We ran MACE-MPA-0 (machine-learned potential) on Ba₂HfNbSe₆ in P4/mmm and found that its volume is 27.8 Å³/atom.
We ran N12 on HgMnSSe in Cm (remark: doubtful: it includes the strain energy of another functional's geometry) and found that its formation energy is -0.10 eV/atom.
When LiNbO3-type ZnPbO3 in R3c is calculated with r2SCAN-L, the theoretical band gap is 0.00 eV.
When InAlS₂ in Pnma is calculated with rev-vdW-DF2, the volume is 23.9 Å³/atom.
When GaAl₂P₃ in P3m1 is calculated with SevenNet-l3i5 (machine-learned potential), the volume is 20.8 Å³/atom.
We ran PBEsol on Rb₂MgMnF₆ in Fm3̄m (magnetic ordering: ferromagnetic) (remark: doubtful) and found that its hole mass (harmonic mean over directions) is 6.419 m_e.
We ran PBEsol on RuNi3SiGe in P-6m2 and found that its volume is 11.8 Å³/atom.
When ZnHfO₃ in R3̄ (under an applied pressure of 6 GPa) is calculated with r2SCAN, the mean electron effective mass is 0.42 m_e.
When Pd₂In₃ in P3̄m1 ((101̄0) plane strained biaxially by -1%) is calculated with PBEsol, the density of states within about 0.2 eV of the Fermi level is 0.286 states/eV per atom and the mean in-plane stress, positive in tension is -1.888 GPa.
When cubic perovskite potassium manganese chloride ((111) plane strained biaxially by -3%) is calculated with MACE-MPA-0 (machine-learned potential), the volume is 24.8 Å³/atom.
When CdSbO₂F in P2₁/m (uniaxial strain ∥ [010]: -2%) is calculated with HSE06+D3, the longest distance from O to its first shell of neighbours is 2.105 Å and the mean transverse strain is 1.239 %.
We ran r2SCAN on LuZr4TiGe4 in P4/m and found that its formation energy is -0.82 eV/atom.
When Fe₄CoPdMn₂ in I4/mmm is calculated with PET-OMat-S (machine-learned potential), the shear modulus (Hill average) is 81.00 GPa, the Young's modulus (Hill average) is 193.0 GPa, the elastic constant C11 is 144.2 GPa, the elastic constant C12 is 62.26 GPa, the elastic constant C13 is 87.21 GPa and the elastic constant C33 is 201.2 GPa.
We ran LDA (VWN) on HfCo₂P₂ in I4/mmm and found that its density of states within about 0.2 eV of the Fermi level is 0.694 states/eV per atom, its spin polarisation near the Fermi level is -4.49 % and its largest spin moment on one atom is 0.297 μB.
We ran PBEsol on Hf₂Al in I4/mmm and found that its bulk modulus is 117 GPa.
We ran LDA (VWN) on ScPdGa in P6₃/mmc and found that its theoretical band gap is 0.00 eV.
We ran G0W0+BSE on Rb₄HfS₄ in I4̄2m and found that its binding energy of the lowest direct exciton is 1.151 eV, its energy of the lowest bright exciton is 3.445 eV and its refractive index at 589 nm with excitons is 1.762.
We ran SevenNet-0 (machine-learned potential) on Tl₂CdPbS₄ in P4/nbm and found that its volume is 26.6 Å³/atom.
When V₇Fe in I4/mmm is calculated with MACE-MPA-0 (machine-learned potential), the formation energy is -0.09 eV/atom.
When Li₃NpSe₄ in Fmmm is calculated with r2SCAN, the net magnetic moment is 0.25 μB/atom.
When TaW₃C₂N₂ in Cm (uniaxial strain ∥ [001]: -1.6%) is calculated with PBEsol, the volume is 10.2 Å³/atom.
We ran r2SCAN on MgZrIrCo in P4̄3m and found that its formation energy is -0.52 eV/atom.
We ran r2SCAN+D4 on CH3F2NOS in P-1 and found that its mean electron effective mass is 1.06 m_e.
When Mg₂LiCd₃Cu₂ in C222 is calculated with SevenNet-l3i5 (machine-learned potential) (remark: without LO-TO splitting), the highest zone-center phonon frequency is 328 cm-1.